Task: estimate the r2SCAN meta-GGA result for an O atom (bonded to 3 In; 3.73 Å from the defect) at an O vacancy (charge +2; the missing O was bonded to 3 In and 1 Ga; nearest metals In at 2.2 Å, Ga at 2.2 Å, In at 2.3 Å, In at 2.5 Å and In at 3.3 Å) in In-Ga-O in the amorphous phase (In:Ga at. ratio 3:1) (remark: not checked against measurements; a learned potential made the glass; the structure isn't a minimum in HSE06; without the cell's charged background, about 0.2 eV higher per unit of positive charge; with the core hole its sign may differ).
Answer: initial-state O 1s binding-energy shift (relative to its element's mean in the defect-free film) -0.30 eV and initial-state O 1s binding-energy shift (relative to the same atom without the defect) 0.32 eV

Q: What does r2SCAN meta-GGA give for an O atom (bonded to 2 In, 1 Ga and 1 Zn; 3.85 Å from the defect) at an O vacancy holding one H (charge +1; as H on metal; the missing O was bonded to 3 In and 1 Zn; nearest metals In at 2.0 Å, Zn at 2.0 Å, In at 2.3 Å, In at 2.4 Å and Ga at 3.2 Å) in a-InGaZnO (In:Ga:Zn = 2:1:1) (remark: not checked against measurements; a learned potential made the glass; without the cell's charged background, about 0.2 eV higher per unit of positive charge; with the core hole its sign may differ)?
A: The initial-state O 1s binding-energy shift (relative to its element's mean in the defect-free film) is -0.12 eV and the initial-state O 1s binding-energy shift (relative to the same atom without the defect) is 0.05 eV.